Simulation summary

Ni26IrPt4AuGe30BAs in Pm, (001) surface, no spin by DFT (r2SCAN) → specific surface energy 1.34 J/m²
Hf3O8Si in I-42m, No. 121, (112) surface plane by DFT (r2SCAN) → specific surface energy 1.66 J/m²
GeMg3S4Sc2 in C2/m, No. 12, (30-1) surface plane by DFT (r2SCAN) → specific surface energy 0.53 J/m²
LiNiTb4 in F-43m, No. 216, (100) surface plane, non-spin-polarized by DFT (r2SCAN) → specific surface energy 1.04 J/m²
La8PdTa6MoO32 in P1, (1-10) surface by DFT (r2SCAN) (remark: may be polar) → specific surface energy 1.18 J/m²
O33Se8Zn8 in P1, No. 1, (-111) surface plane by DFT (r2SCAN) → specific surface energy 0.38 J/m²
S3SeSnSr3 in Pm-3m, No. 221, (110) surface plane by DFT (r2SCAN) → specific surface energy 0.53 J/m²
Pb5ThHf4O15 in R3c, (10-14) surface by DFT (r2SCAN) (remark: perhaps lowered by a distortion) → specific surface energy 1.02 J/m²
Hf5Si4 in P41212, No. 92, (111) surface plane by DFT (r2SCAN) → specific surface energy 2.17 J/m²
AlLaO6SrTi in F-43m, No. 216, (100) surface plane by DFT (r2SCAN) (remark: may be polar) → specific surface energy 1.57 J/m²
CuNb7O21ScTc in P1, No. 1, (001) surface plane by DFT (r2SCAN) (remark: may be polar) → specific surface energy 1.12 J/m²
Hf2MgN2Se2 in R-3m, No. 166, (01-18) surface plane by r2SCAN+rVV10 → specific surface energy 1.11 J/m²
NiPSe in P213, No. 198, (210) surface plane, non-spin-polarized by DFT (r2SCAN) → specific surface energy 0.57 J/m²
Hf2ZrOs4Ir2Al2Si in P-3m1, (01-13) surface by DFT (r2SCAN) → specific surface energy 2.73 J/m²
Ba3BrCa4ClH12 in P-6, No. 174, (10-10) surface plane by DFT (r2SCAN) → specific surface energy 0.44 J/m²
SrTe2Zn in Pnma, No. 62, (210) surface plane by r2SCAN+rVV10 → specific surface energy 0.39 J/m²
RbSr3Cu11FeO16 in Cm, (10-2) surface by DFT (r2SCAN) (remark: may be polar) → specific surface energy 0.63 J/m²
La23RuO24(O2)12 in Pm, (010) surface by DFT (r2SCAN) (remark: may be polar) → specific surface energy 0.71 J/m²
Al2CS in Pna21, No. 33, (110) surface plane by DFT (r2SCAN) (remark: may be polar) → specific surface energy 1.44 J/m²
KAgSc2O4 in P-3m1, (01-11) surface by r2SCAN+rVV10 → specific surface energy 1.00 J/m²
Ba2IrTaO6 in Fm-3m, (110) surface by DFT (PBEsol) → specific surface energy 1.62 J/m²
BGe3Nb5 in I4/mcm, No. 140, (001) surface plane by DFT (r2SCAN) → specific surface energy 1.42 J/m²
B4Hf2N3Sc3 in P3m1, No. 156, (10-12) surface plane by DFT (r2SCAN) → specific surface energy 2.59 J/m²
BiCu2O4 in I41/a, No. 88, (211) surface plane by DFT (PBEsol) → specific surface energy 0.78 J/m²